[r2SCAN, with independent particles] Ti2WPd (No. 225): imaginary part of the film's refractive index at 193 nm = 2.34, thin-film refractive index (n) at λ = 193 nm = 1.22, film thickness required to reach an optical density of 3 at 193 nm = 47 nm